Sc3Ni4Ge4 (Immm) was studied in DFT (r2SCAN), where its volume equals 15 Å³ per atom.